Simulation summary

Compound & System & Theory & Arsenic-75 quadrupolar coupling constant C$_Q$ [MHz] & ∫(ρ↑ − ρ↓) dV over the atom's Voronoi cell [electrons] \\
\hline
gallium arsenide (GaAs) & Ga-site Ta, charge +1, spin 1/2, about D2d symmetry, nucleus: As with 4 Ga at 2.45 to 2.46 Å, 4.73 Å from the atom with the most spin, mean of 4 alike & r2SCAN on HSE06 geometries & -4.16 & 0.004 \\